According to r²SCAN+rVV10 with the gap of HSE06, with independent particles, orthorhombic In5As3S3 in Pmm2 has a highest principal long-wave refractive index of 2.86 and an energy of the single oscillator that stands for its dispersion of 3.2 eV. At the r²SCAN with the gap of HSE06, with independent particles level, CaTiGeO5 in C2/c shows a highest principal long-wave refractive index of 2.08 and an energy of the single oscillator that stands for its dispersion of 7.5 eV. According to r²SCAN with the gap of HSE06, with independent particles, rhombohedral ScInTe3 in R3m has a highest principal long-wave refractive index of 3.07 and an energy of the single oscillator that stands for its dispersion of 3.5 eV. According to r²SCAN with the gap of HSE06, with independent particles, monoclinic Sr4Ga2O7 in P21/c has a highest principal long-wave refractive index of 1.80 and an energy of the single oscillator that stands for its dispersion of 10.3 eV. At the r²SCAN with the gap of HSE06, with independent particles level, Ga2AlTe3 in C2/m shows a highest principal long-wave refractive index of 2.76 and an energy of the single oscillator that stands for its dispersion of 4.8 eV. According to r²SCAN with the gap of HSE06, with independent particles, trigonal Bi4MgTe7 in P-3m1 has a highest principal long-wave refractive index of 4.28 and an energy of the single oscillator that stands for its dispersion of 2.6 eV. According to r²SCAN+rVV10 with the gap of HSE06, with independent particles, Zn2SiTe4 in I-42m has a highest principal long-wave refractive index of 2.86 and an energy of the single oscillator that stands for its dispersion of 4.7 eV. At the r²SCAN with the gap of HSE06, with independent particles level, trigonal BaZrTeO6 in P-31c shows a highest principal long-wave refractive index of 1.84 and an energy of the single oscillator that stands for its dispersion of 10.2 eV. According to r²SCAN+rVV10 with the gap of HSE06, with independent particles, orthorhombic silver thioarsenate in Pmn21 has a highest principal long-wave refractive index of 2.69 and an energy of the single oscillator that stands for its dispersion of 4.7 eV. According to r²SCAN with the gap of HSE06, with independent particles, cubic BaSr3O4 in Pm-3m has a highest principal long-wave refractive index of 1.85 and an energy of the single oscillator that stands for its dispersion of 9.5 eV. According to r²SCAN+rVV10 with the gap of HSE06, with independent particles, alpha-bismuth telluride has a highest principal long-wave refractive index of 5.05 and an energy of the single oscillator that stands for its dispersion of 2.2 eV. At the r²SCAN with the gap of HSE06, with independent particles level, sulvanite-type copper tantalum telluride shows a highest principal long-wave refractive index of 2.91 and an energy of the single oscillator that stands for its dispersion of 4.3 eV. At the r²SCAN with the gap of HSE06, with independent particles level, diamond cubic Si in Fd-3m shows a highest principal long-wave refractive index of 3.26 and an energy of the single oscillator that stands for its dispersion of 4.8 eV. At the r²SCAN with the gap of HSE06, with independent particles level, tetragonal Sr2InTaO6 in I4/m shows a highest principal long-wave refractive index of 1.98 and an energy of the single oscillator that stands for its dispersion of 9.9 eV. According to r²SCAN+rVV10 with the gap of G0W0@r²SCAN, with independent particles, tetragonal Mg4Te3Se in P-4m2 (gap: G0W0) has a highest principal long-wave refractive index of 2.13 and an energy of the single oscillator that stands for its dispersion of 7.0 eV. At the r²SCAN with the gap of HSE06, with independent particles level, beta-bismuth niobate shows a highest principal long-wave refractive index of 2.38 and an energy of the single oscillator that stands for its dispersion of 7.2 eV. At the r²SCAN with the gap of HSE06, with independent particles level, Bi2Si2O7 in C2/m shows a highest principal long-wave refractive index of 2.01 and an energy of the single oscillator that stands for its dispersion of 8.6 eV. According to r²SCAN with the gap of HSE06, with independent particles, monoclinic Mg2Te3O8 in C2/c has a highest principal long-wave refractive index of 2.00 and an energy of the single oscillator that stands for its dispersion of 8.1 eV. At the r²SCAN+rVV10 with the gap of HSE06, with independent particles level, rhombohedral YSb3Te6 in R3m shows a highest principal long-wave refractive index of 5.29 and an energy of the single oscillator that stands for its dispersion of 1.7 eV. At the r²SCAN+rVV10 with the gap of HSE06, with independent particles level, monoclinic Sr4SeS3 in C2/m shows a highest principal long-wave refractive index of 2.10 and an energy of the single oscillator that stands for its dispersion of 6.9 eV. At the r²SCAN with the gap of HSE06, with independent particles level, tetragonal magnesium antimonate in P42/mnm shows a highest principal long-wave refractive index of 1.94 and an energy of the single oscillator that stands for its dispersion of 10.2 eV. At the r²SCAN with the gap of HSE06, with independent particles level, triclinic Ag2Hg3CdGa2S8 in P1 shows a highest principal long-wave refractive index of 2.55 and an energy of the single oscillator that stands for its dispersion of 4.5 eV. At the r²SCAN, with independent particles level, geikielite (MgTiO3) in R-3 (gap: own) shows a highest principal long-wave refractive index of 2.24 and an energy of the single oscillator that stands for its dispersion of 6.8 eV. At the r²SCAN with the gap of HSE06, with independent particles level, CaGe(BO3)2 in R-3 shows a highest principal long-wave refractive index of 1.75 and an energy of the single oscillator that stands for its dispersion of 12.7 eV.